[r2SCAN+rVV10] CuIn5S8 thiospinel: volume = 21.8 Å³ per atom